Calculated properties

formula & case & functional & remark & result \\
\hline
C_i near the SiO$_2$/4H-SiC interface on the polar c-plane faces & 6.1 Å into the 4H-SiC from interface 2, the C face, (000-1), of 4H-SiC against SiO2, bonded to 1 C + 2 Si at charge +2, bonded to 4 Si at charge -2 & TASK & one site in one model; a lower state of another sort isn't counted; the same calculation in HSE06 missed its lab check & transition level above valence band of 4H-SiC (+2/+1) 0.66 eV \\
O-vacancy defect near the Al$_2$O$_3$–4H-SiC(0001) interface & 5.4 Å from the Si-face 4H-SiC (0001) interface (interface 1) into the amorphous Al$_2$O$_3$, bonded to 3 Al & HSE06 & one site in one model; a metastable level; includes a wider rearrangement of the stack; a lower structure may be missing; this method missed its lab check & transition level above valence band of 4H-SiC (+2/+1) 1.01 eV; transition level below conduction band of 4H-SiC (+2/+1) 2.12 eV; transition level above valence band of amorphous Al2O3 (+2/+1) 3.12 eV; transition level below conduction band of amorphous Al2O3 (+2/+1) 2.32 eV \\